Computed values

Within rev-vdW-DF2, the band of the antisymmetric Si-O stretch of O bonded to two Si (mixed with the bend of OH bonded to Si; one mode per cell) at the reacting site before the step O-H* + O-SiMe2(NMe2)* → (O)2SiMe2* + HNMe2 (earlier: SiMe2(NMe2)2 binds at O-H and loses NMe2 as HNMe2) on a-SiO2 (4.1 OH/nm²) (computational cell 1.5 nm² in area) (remark: not checked against measurements; one small patch, and a learned potential made the glass) is found to have an IR band intensity per simulation cell (electric field along the surface normal) of 240 km/mol. Within rev-vdW-DF2, the band of the rock of GeH3 bonded to Si (mixed with the motion of the slab's own bonds; 2 modes per cell) at the reacting site after the step GeH4(g) → GeH3* + H* (at two neighbouring top atoms (bare Si and bare Si)) on Si(111) covered with hydrogen except at the reacting site (computational cell 1.2 nm² in area) (remark: not checked against measurements; the product may have lower forms; less sure, as it couples to atoms that were held) is found to have an IR band intensity per simulation cell (electric field along the surface normal) of 0.0 km/mol.